DFT results

formula	space group	theory	mean atomic volume [Å3/atom]
InBAlAs3	Cm, monoclinic	DFT-r2SCAN	21.1